First-principles data

bare Mo(110), reaction MoCl5 → MoCl4* + Cl* at a full inhibitor layer of iodoethane (bound by EtI → C2H5* + I*; 2.6 per nm²), less one molecule per cell,, 1.54 nm² cell, gas at 10 Pa / transition-state theory on optB88-vdW//r2SCAN+rVV10 (remark: not checked against measurements; an upper limit; its electronic state is in doubt; the inhibitors move aside, over an unknown barrier; with estimated vibrations) / log₁₀ of the net reaction rate per surface site (s⁻¹) at 250 °C, side reactions ignored: 4.1 / log₁₀ of the net reaction rate per surface site (s⁻¹) at 400 °C, side reactions ignored: 4.1 / log₁₀ of the net reaction rate per surface site (s⁻¹) at 550 °C, side reactions ignored: 4.0
a-TiO₂ with an OH site density of 4.1 sites/nm², reaction O-H* + TiCl4 → O-TiCl3* + HCl at a full inhibitor layer of acetylacetone (enol) (bound by Hacac + OH* → C5H7O2* + H2O; 2.0 per nm²), A = 1.46 nm², P = 10 Pa / transition-state theory on optB88-vdW//r2SCAN+rVV10 (remark: not checked against measurements; from a constrained structure, not a true saddle; one patch of a glass that a learned potential made; the products lie above the transition state; with estimated vibrations) / Arrhenius activation energy of the reaction from the adsorbed state at 250 °C: 0.39 eV / log10 of the rate constant from the adsorbed state in s⁻¹ at 250 °C: 9.3 / log10 of the reaction probability per surface collision at 250 °C: 0.0
α-cristobalite SiO2(101) with 4.9 Cl per nm², reaction MoOCl4 → MoOCl4(Cl)* (in which the surface's Si-Cl bond parts, with what it took from the surface in brackets), 1.63 nm² cell / rev-vdW-DF2//r2SCAN+rVV10 (remark: r2SCAN+rVV10 missed its lab check on barriers) / activation barrier from the adsorbed state: 1.32 eV / transition-state energy relative to the separated reactants: 0.92 eV
bare W(110), reaction [C4H9S]* + Mo(C6H6)2 → [C4H9S]Mo(C6H6)* + C6H6 at a full inhibitor layer of butanethiol (bound by BuSH → C4H9S* + ½ H2; 6.1 per nm²), 1.48 nm² cell, gas at 10 Pa / transition-state theory on optB88-vdW//r2SCAN+rVV10 (remark: not checked against measurements; from a constrained structure, not a true saddle; with estimated vibrations) / log10 of the rate constant from the adsorbed state in s⁻¹ at 250 °C: -76.5
2×1-reconstructed Si(100) with both atoms of each dimer terminated by one H apiece, H2 adsorbed on a full inhibitor layer of butylphosphonic acid (bound by BuPO3H2 + H* → PC4H10O3* + H2; 5.1 per nm²), A = 1.18 nm², P = 10 Pa / transition-state theory on ωB97M-V//r2SCAN+rVV10 (remark: r2SCAN+rVV10 missed its lab check on layers' densities and losses) / log10 of the equilibrium fractional coverage by the intact molecule at 250 °C, ignoring reactions: -7.0
bare Cu(100) surface, reaction [C4H9S]* + HfCl4 → Cl* + [C4H9S]HfCl3 at a full inhibitor layer of butanethiol (bound by BuSH → C4H9S* + ½ H2; 5.9 per nm²), lateral cell area: 1.01 nm² / rev-vdW-DF2//r2SCAN+rVV10 (remark: not checked against measurements; a higher saddle may lie on the way; from a constrained structure, not a true saddle; the true top may be higher) / transition-state energy relative to the separated reactants: 2.11 eV / activation barrier from the adsorbed state: 2.40 eV
bare Ru(0001) surface, reaction C2H5S2* → C2H4 + HS* + S* at a full inhibitor layer of 1,2-ethanedithiol (bound by ethanedithiol → C2H5S2* + ½ H2; 3.2 per nm²), lateral cell area: 1.57 nm² / optB88-vdW//r2SCAN+rVV10 (remark: r2SCAN+rVV10 missed its lab check on layers' densities and losses; other bonds change too; the products may lie far above their lowest places) / energy change of reaction, with the products still adsorbed: -1.56 eV
bare TiN(100), reaction CH3O3S* → CH3O2S* + O* at a full inhibitor layer of methanesulfonic acid (bound by MeSO3H → CH3SO3* + ½ H2; 5.6 per nm²), 1.78 nm² cell / transition-state theory on r2SCAN+rVV10 (remark: this method missed its lab check on layers' densities and losses; with estimated vibrations) / Arrhenius E_a,fwd at 250 °C: 2.01 eV / log₁₀(A_f/s⁻¹) at 250 °C: 13.8 / log10 of the forward rate constant in s⁻¹ at 250 °C: -5.6 / log10 of forward reaction events per site per second at 250 °C, disregarding the reverse reaction: -5.6
hydroxylated monoclinic HfO₂(-111) surface with 2.3 terminal and 2.3 bridging OH groups per nm², reaction O-H* + HfCl4 → O-HfCl3* + HCl at a full inhibitor layer of (dimethylamino)trimethylsilane (bound by SiMe3(NMe2) + H* → SiC3H9* + C2H7N; 3.1 per nm²), less one molecule per cell,, lateral cell area: 1.31 nm² / optB88-vdW//r2SCAN+rVV10 (remark: not checked against measurements; from a constrained structure, not a true saddle; the reference layer relaxed to a lower form) / transition-state energy relative to the separated reactants: -0.90 eV / activation barrier from the adsorbed state: 1.33 eV / shift of the transition-state energy by the inhibitor, inhibited less uninhibited surface, each at its best site: 1.27 eV
wurtzite CoO(0001) with 5.7 bridging OH per nm² (a model of cobalt's native oxide), MoCl5 adsorbed on a full inhibitor layer of 3-hexyne (bound by hexyne + H* → C6H11*; 2.8 per nm²), 1.40 nm² cell, gas at 10 Pa / transition-state theory on rev-vdW-DF2//r2SCAN+rVV10 (remark: not checked against measurements; the adsorbed precursor is ionized, so this holds only at about one per cell; this method nearly closes the oxide's gap; with estimated vibrations) / log10 of the equilibrium fractional coverage by the intact molecule at 400 °C, ignoring reactions: -5.8
uncovered cubic TaN(100) in a distorted form, reaction Hf(NMe2)4 → C8H23HfN4* + H* (by C-H scission, on the surface's metal atoms; Hf(NMe2)4 = tetrakis(dimethylamido)hafnium) at a full inhibitor layer of aniline (bound by aniline → C6H6N* + ½ H2; 3.9 per nm²), A = 1.54 nm², P = 10 Pa / transition-state theory on optB88-vdW//r2SCAN+rVV10 (remark: not checked against measurements; a product has no bond to the surface, and might desorb; from a constrained structure, not a true saddle; its electronic state is in doubt; the ideal slab's distortion is peculiar to this cell; with estimated vibrations) / common logarithm of the rate coefficient for the reverse process (per second) at 250 °C: -7.1
amorphous Si₃N₄, surface groups: 4.3 NH₂/nm² + 4.3 NH/nm², tris(acetylacetonato)iridium adsorbed, lateral cell area: 2.33 nm² / transition-state theory on HSE06-D3(BJ)//r2SCAN+rVV10 (remark: not checked against measurements; one patch of a glass that a learned potential made; the slab has a lower form) / Arrhenius activation energy of molecular desorption at 250 °C: 1.13 eV / log10 of the molecular desorption rate constant in s⁻¹ at 150 °C: 5.8 / log10 of the molecular desorption rate constant in s⁻¹ at 250 °C: 8.4 / log10 of the molecular desorption rate constant in s⁻¹ at 350 °C: 10.1 / log10 of the molecular desorption rate constant in s⁻¹ at 450 °C: 11.3
amorphous MoO3 with 4.1 OH per nm² (a model of molybdenum's native oxide), reaction O-H* + MoCl5 → O-MoCl4* + HCl at a full inhibitor layer of bis(dimethylamino)dimethylsilane (bound by SiMe2(NMe2)2 + H* → SiC4H12N* + C2H7N; 2.0 per nm²), 1.46 nm² cell, gas at 10 Pa / transition-state theory on rev-vdW-DF2//r2SCAN+rVV10 (remark: not checked against measurements; from a constrained structure, not a true saddle; its electronic state is in doubt; one patch of a glass that a learned potential made; with estimated vibrations) / common logarithm of the rate coefficient for the reverse process (per second) at 400 °C: 9.4 / log10 of the reaction probability per surface collision at 400 °C: -4.6
amorphous WO3 with 4.1 OH per nm² (a model of tungsten's native oxide), reaction O-H* + MoO2Cl2 → O-MoO2Cl* + HCl at a full inhibitor layer of 3-hexyne (bound by hexyne + H* → C6H11*; 2.7 per nm²), less one molecule per cell,, 1.46 nm² cell / r2SCAN+rVV10 (remark: not checked against measurements; one patch of a glass that a learned potential made; the top may be a constrained point on the way into the layer) / transition-state energy relative to the separated reactants: -0.16 eV / activation barrier from the adsorbed state: 0.48 eV / shift of the transition-state energy by the inhibitor, inhibited less uninhibited surface, each at its best site: 0.13 eV
a-Al₂O₃ with an OH site density of 7.2 sites/nm², reaction O-[C3H9Si]* + InMe3 → O-InMe2* + [C3H9Si]Me (InMe3 = trimethylindium) at a full inhibitor layer of (dimethylamino)trimethylsilane (bound by SiMe3(NMe2) + H* → SiC3H9* + C2H7N; 2.7 per nm²), A = 1.11 nm², P = 10 Pa / transition-state theory on r2SCAN+rVV10 (remark: not checked against measurements; one patch of a glass that a learned potential made; the slab has a lower form; with estimated vibrations) / log10(ν / s⁻¹) of the reaction out of the adsorbed state at 250 °C: 11.3 / log10 of the rate constant from the adsorbed state in s⁻¹ at 250 °C: -5.3